Calculated properties

Compound & Space group & Case & Method & Remark & Result & experiment \\
\hline
Sr5N3 & Cmcm & (010) surface & r²SCAN & on (010), C next to Sr, H to N & energy of CH4's fragments side by side in r2SCAN -1.24 eV & - \\
hexagonal Nb2OsAl3 & P63/mmc & - & r²SCAN & - & volume 15.5 Å³/atom & - \\
chalcopyrite ZnGeN2 & - & substitutional sulfur on the nitrogen site & a hydrogen-like model (on r2SCAN's band mass) & a hydrogen-like estimate & defect's donor level by HSE06, below the conduction-band bottom 0.03 eV; defect's deepest level by HSE06, from the nearer band edge 0.03 eV & - \\
tetragonal TaN & I41md & - & r²SCAN & - & formation energy -1.30 eV/atom & TaN (hexagonal): formation enthalpy -251 kJ/mol (298 K) \\
orthorhombic YPtGe & Pnma & (100) surface & r²SCAN & - & surface energy 1.53 J/m2 & - \\
tetragonal Pb2ThO4 & I4/mmm & - & r2SCAN+U & - & formation energy -2.56 eV/atom & - \\
tetragonal Ag7Au8As & I4/mmm & - & r²SCAN & - & density 14.27 g/cm³; energy above competing phases 52 meV/atom; cohesive energy 3.17 eV/atom; states at Fermi level 0.29 per eV per atom & - \\
orthorhombic MgReB4 & Pbam & - & r²SCAN & - & formation energy -0.22 eV/atom & - \\
monoclinic K3SnCl5 & P21/c & - & r²SCAN & - & density 2.56 g/cm³; energy above competing phases 36 meV/atom; cohesive energy 3.22 eV/atom & - \\
orthorhombic TeO2 & Pbcn & - & r2SCAN+rVV10 & - & density 5.85 g/cm³; energy above competing phases 6 meV/atom; cohesive energy 3.85 eV/atom & TeO2 (P41212): cohesive energy 3.57 eV per atom (heats of formation); TeO2 (paratellurite, P41212): density 5.9 g/cm³ (single crystal, 293 K) \\
Ta2Nb2Ni2Pt3 & Cmmm & - & r²SCAN & - & shear modulus 105 GPa; Young's modulus 275 GPa & - \\
hexagonal B6O3N4 & P63/m & (0001) surface & r²SCAN & - & ionization energy 6.46 eV & - \\
tetragonal CoNi3Si8 & I4/mmm & hydrogen interstitial defect & r²SCAN & in a cell of 12 atoms & binding energy of one added H atom -1.57 eV; volume that one added H atom takes up 4.2 Å³ & - \\
triclinic Sr15LaAcHf15O48 & P1 & compare: mixture & GGA-PBEsol & - & volume in PBEsol 13.73 Å³ per atom; formation energy in PBEsol -3.408 eV per atom & - \\
monoclinic CaVSi2O6 & C2/c & - & r2SCAN+U & - & shear modulus 65 GPa; Young's modulus 164 GPa & - \\
orthorhombic MoIrPt7 & Fmm2 & - & LDA & - & formation energy -0.19 eV/atom & - \\
tetragonal Os2Al2Si & P4/nmm & - & r²SCAN & - & density 11.45 g/cm³; energy above competing phases 29 meV/atom; cohesive energy 6.18 eV/atom; states at Fermi level 0.04 per eV per atom & - \\
Ag2Zn3SiO6 & P31m & - & HSE & - & computed band gap 1.48 eV & - \\
orthorhombic TmNb3MoS8 & Cmcm & (001) surface & r²SCAN & may be polar & surface energy 1.11 J/m2 & - \\
tetragonal CsNiO2 & I-42d & - & r2SCAN+U & - & largest atomic moment 1.79 μB; magnetisation 0.00 T; lead of parallel spins over the best other order -279 meV per magnetic atom & - \\
Li2HfWO6 & R3 & neutral O vacancy, O-rich & r2SCAN+U & - & formation energy 5.84 eV & - \\
monoclinic VO2(OH) & P21/c & (010) surface & r2SCAN+U+rVV10 & - & surface energy 0.52 J/m2 & - \\
hexagonal Pt2As & P63/mmc & - & r²SCAN & - & density 15.10 g/cm³; energy above competing phases 27 meV/atom; cohesive energy 5.01 eV/atom; states at Fermi level 0.31 per eV per atom & - \\
triclinic WAs2O7 & P1 & - & r²SCAN & - & bulk modulus 84 GPa & - \\
monoclinic Ni2ZnGa & P21 & - & r²SCAN & - & net magnetic moment 0.00 μB/atom & - \\
orthorhombic TaSeS & Pnma & (100) surface & r2SCAN+rVV10 & - & surface energy 0.18 J/m2 & - \\
triclinic LiScHf5Zr14O39 & P1 & - & r²SCAN & - & bulk modulus 192 GPa & - \\
triclinic Cu2Mo3Se4 & P-1 & - & r²SCAN & - & net magnetic moment 0.00 μB/atom & - \\
rhombohedral Ac2FeAlO6 & R-3 & - & r2SCAN+U & - & density 8.69 g/cm³; energy above competing phases 13 meV/atom & - \\
tetragonal CsPr3Ru6Ir2Si6As2 & P-4m2 & - & r²SCAN & - & formation energy -0.86 eV/atom & - \\
Al2SiTe & I-42d & (211) surface & r2SCAN+rVV10 & - & surface energy 0.89 J/m2 & - \\
trigonal InS & P-3m1 & - & r2SCAN+rVV10 & - & shear modulus 17 GPa; Young's modulus 43 GPa & - \\